compound	symmetry	system	method	remark	result
Ge2Si	P3m1, no. 156	neutral Si vacancy (site 1 of 2), 24-atom host supercell, Ge-rich regime	GGA-PBE	-	defect formation enthalpy ΔH_f 2.2 eV
Cu2ZnSiSe4	I-4	Au substituting for Zn, 1 in 4	r2SCAN+D3(BJ)-ATM	-	substitution energy E_sub 2.0 eV
Li4SSe	R-3m	-	revTPSS	doubtful: it includes the strain energy of another functional's geometry	E_form -1.4 eV per atom
sudovikovite (PtSe2)	-	P incorporated on the Se sublattice, x_P = 16.7%	vdW-DF-cx	doubtful: the average over energy may be far from the value at the Fermi level itself, and can even change the other way	average DOS within approximately ±0.4 eV of the Fermi level 0.245 states/eV per atom